Within PBEsol on HSE06 geometries, Cd on Si's site in diamond cubic Si (Fd-3m) (charge 0, spin 1, about C3v symmetry, nucleus: Si with 4 Si at 2.31 to 2.36 Å, 2.31 Å from the atom with the most spin, mean of 3 alike) (remark: the ground state is unsure; the isotropic part lacks core polarization) is found to have a Si-29 contact hyperfine constant of 2.16 MHz and an anisotropic HF interaction constant b for ²⁹Si (defined by A∥ = a + 2b) of -0.71 MHz.